At the HSE06 level, MgHF (Ima2) shows a volume of 11 Å³ per atom. According to rMS-RPBEl, ordered GeTe0.75Se0.25 (Pm-3m) has a volume of 25 Å³ per atom.